(NH2 + H)/AlN(10-10) (1 NH2 per top Al site, 1 H per top N site), etch step *Al + *NH2 + HF(g) + NH3(g) → *Al-F + NH3(g) + NH3(g) (HF turning NH2 into NH3, with NH3 as the proton's relay), computational cell spanning 0.93 nm² in the surface plane by r2SCAN+rVV10 (remark: not checked against measurements; includes a rearrangement after desorption) => product desorption energy (total for both gas molecules) 0.09 eV